DFT results

| Formula | Symmetry | System | Method | Remark | Solute–vacancy binding energy (positive = attractive) [eV] |
|---|---|---|---|---|---|
| trigonal ditantalum nitride (Ta2N) | P-31m | vacancy-mediated migration of antimony, replacing tantalum, with a tantalum-site vacancy as its partner | RPBE on r²SCAN geometries | not checked against measurements; the host rearranges differently round the pair and the lone vacancy | 1.33 |